1. hydroxylated α-Al2O3(0001) termination with 15.3 μ-OH/nm², C atom (in a molecule with no bond to the surface; bonded to 3 C and Ru; one of 2 alike) of intact adsorbed tricarbonyl(2,3-dimethylbutadiene)ruthenium, areal coverage of 0.73 per square nanometer: PBEsol ΔSCF on r2SCAN+rVV10 geometries (remark: its lab check passed, but had no case like this) C 1s BE (vs. E_vac of the adsorbate-free surface, one-point calibration to experiment) 289.78 eV
2. aminated monoclinic HfO2 (001) carrying 3.8 μ-NH2 per nm² plus 3.8 μ-OH per nm², one impact of a neutral 25 eV Ar atom, normal incidence (θ = 0°), target point 0.1 Å from the highest Hf atom, passing 1.90 Å from H 1.2 Å above the top and 1.82 Å from N 0.4 Å above the top, slab held at 0 K, depth below the uppermost host atom (negative values above it): r2SCAN molecular dynamics (remark: one trajectory, not a mean) projectile KE after 1.2 fs 25.02 eV, projectile KE after 7.1 fs 24.96 eV, projectile KE after 13 fs 24.47 eV, projectile KE after 19 fs 22.71 eV, projectile KE after 25.1 fs 16.92 eV, projectile KE after 32 fs 2.40 eV
3. wet-etch step in which aqueous H2O2 breaks the Si-O bond of the SiO2 cluster model SiF3-OSiH3 while keeping its own O-O bond, with 3 extra explicit water molecules and 1 M etchant, via an associative route: ωB97M-V/SMD//B3LYP-D4 (remark: this method missed its lab check) ΔG‡ component at 25 °C from the electronic energy in vacuum 5.4 kJ/mol, continuum solvation contribution to the Gibbs energy of activation at 25 °C -8.2 kJ/mol, ΔZPE‡ at 25 °C 2.6 kJ/mol, thermal enthalpy contribution to ΔG‡ at 25 °C -3.9 kJ/mol, entropic component of the activation free energy (−TΔS, 25 °C) 62.2 kJ/mol
4. a-SiO2 between two W(110) contacts (1.8 extra O/nm²), W atom (bonded to 1 O at 2.02 Å and 10 W at 2.67 to 3.21 Å; bonded to the added O; 4.4 Å into the electrode from the electrode's other outer plane) at interstitial O (3.6 Å into the electrode from the electrode's outer plane) in a stack: r2SCAN ΔSCF (remark: atoms' shifts narrowly missed their lab check; one small model of the interface; the stack has a lower, rebuilt form) defect-induced shift in the W 4f binding energy of the same atom 0.21 eV
5. H-containing amorphous SiOCN (11 at.% H, simulated as Si40O40N18C10H14), reaction Si-N + H2S → Si-SH + H-N of one molecule with one Si-N bond, single representative bond, d(Si–N) = 1.74 Å, attacked Si bonded to 3 O + 1 N, leaving N to 1 H + 2 Si at 107° and 139° from the bond: rev-vdW-DF2 on r2SCAN+rVV10 geometries (remark: not checked against measurements; the glass is a bond-switching model) insertion energy of the intact molecule from the gas phase to a site beside the bond in the empty glass -0.39 eV
6. rock salt AlN with Ga on 12.5% of the cation sites and La on 12.5% of the cation sites, stress-free, one quasi-random Al36Ga6La6N48 cell: DFT-LDA (remark: the same calculation in r2SCAN+rVV10 missed its lab check) total energy relative to the wurtzite structure 408.0 meV per formula unit
7. the reaction Ti(cyclo[CCHCHCHCH])(Cp)* → Ti(Cp)* + cyclo[CCHCHCHCH]* on Si/Ti-terminated Ti5Si3(0001): harmonic transition-state theory on RPBE//rev-vdW-DF2 (remark: the program warned about an electronic state; the path may rise further; only an estimate, as no saddle converged) log10 k_b (s⁻¹ per site, unit coverages) at 300 °C 3.2
8. non-crystalline In–Ga–Zn oxide with [In]:[Ga]:[Zn] = 1:1:4, H atom (neighbours In at 1.78 Å (which has 4 O), In at 2.12 Å (4 O), Zn at 2.19 Å (4 O); nearest O at 2.26 and 2.66 Å) at an O vacancy with one H 2.5 Å away (charge 0; as H on metal; the missing O was bonded to 1 In, 1 Ga and 2 Zn; the metals nearest to the vacant site are Ga at 1.8 Å, Zn at 2.1 Å, In at 2.4 Å, Zn at 2.5 Å and Ga at 3.3 Å): LAK on r2SCAN geometries (remark: not checked against measurements; a learned potential made the glass; this form is never the stable one in HSE06) Fermi contact term of the ¹H hyperfine interaction 39.8 MHz, smallest-magnitude principal value of the ¹H hyperfine tensor 38.1 MHz, ¹H hyperfine interaction along the principal axis of second-strongest coupling 38.5 MHz, largest-magnitude principal value of the ¹H hyperfine tensor 42.7 MHz
9. (2×1)-reconstructed silicon (100) surface with one bromine atom bonded to each dimer atom, one impact of a neutral 5 eV F atom, normal incidence aimed 0.93 Å from Br and 0.70 Å from Si, the first 2.1 Å above the top and the second at the top, slab at 0 K, host's highest atom as depth zero with negative values above it: r2SCAN molecular dynamics (remark: one trajectory, not a mean) distance from the projectile to the nearest atom at 1.2 fs 3.39 Å, distance from the projectile to the nearest atom at 9.6 fs 2.79 Å, distance from the projectile to the nearest atom at 18 fs 2.20 Å, distance from the projectile to the nearest atom at 26.4 fs 1.66 Å, distance from the projectile to the nearest atom at 30.9 fs 1.52 Å, distance from the projectile to the nearest atom at 38.3 fs 1.72 Å
10. OsAl (Pm-3m), free-standing 3.15 nm thick (100) film, 21 atomic layers, both faces Al-terminated, 300 K, current along [010], by projection on atomic spheres: r2SCAN meta-GGA fraction of the ballistic conductance carried by layer 1 from the top (Al) 0.3 %, fraction of the ballistic conductance carried by layer 2 from the top (Os) 6.1 %, fraction of the ballistic conductance carried by layer 3 from the top (Al) 0.2 %, fraction of the ballistic conductance carried by layer 4 from the top (Os) 10.3 %, fraction of the ballistic conductance carried by layer 5 from the top (Al) 0.3 %, fraction of the ballistic conductance carried by layer 6 from the top (Os) 10.9 %
11. N dangling bond (backed by two Si) near the interface of Si3N4 on GaN(1-100), 1.5 Å into the a-Si3N4 from interface 1: HSE06 hybrid DFT (remark: one site in one model) total spin moment in charge state +1 0.00 Bohr magnetons, d(N–N), shortest bond of the N atom, q = +1 1.525 Å, q_IAO(N), charge state +1 -0.71 e
12. fluorinated anatase TiO2(101), with 10.3 F per nm², reaction Ti* + 4 F* + SiH4(g) → Ti vacancy + TiHF3(g) + SiH3F(g) at a top Ti atom (originally bonded to 4 O and 2 F), 1.16 nm² cell: rev-vdW-DF2//r2SCAN+rVV10 (remark: r2SCAN+rVV10 missed its lab check on which materials etch) overall reaction energy per removed atom 3.77 eV
13. reaction Ni(CH2CHCH2)(Cp)* → Ni(Cp)* + CH2CHCH2* on Al/Ni-terminated NiAl(110) precovered with 4.3 C2H5 per nm², simulation cell of 0.94 nm² in the surface plane: optB88-vdW//rev-vdW-DF2 (remark: the same calculation in rev-vdW-DF2 missed its lab check on clean surfaces' barriers; the layer rearranges into a higher form than its reference, and a lower one may exist; DFT didn't follow the whole path; the clean surface's value is doubtful; it binds differently on the clean surface) ΔE_a,app (covered − clean), with gas-phase reference states 0.82 eV
14. non-crystalline In–Ga–Zn oxide with [In]:[Ga]:[Zn] = 2:3:1, In atom (bonded to 6 O at 2.10 to 2.25 Å), quenched structure 3, no defects: r2SCAN meta-GGA (remark: such values missed their lab check, which had only other elements; a learned potential made the glass) QCC C_Q for In-115 -143 MHz, quadrupolar asymmetry 0.36
15. non-crystalline In–Ga–Zn oxide with [In]:[Ga]:[Zn] = 1:2:1, O atom (bonded to 3 Ga at 1.84 to 1.98 Å), quenched structure 8, no defects: HSE06 on r2SCAN geometries (remark: such values missed their lab check; a learned potential made the glass) ¹⁷O C_Q 4.97 MHz
16. rhombohedral perovskite LaAlO3, Ti_Al defect, total magnetization (μB): 0 for q = +1, 1 for q = 0: HSE06 hybrid DFT ΔQ (+1/0) 1.90 amu^½ Å, largest single-atom relaxation between charge states +1 and 0 0.10 Å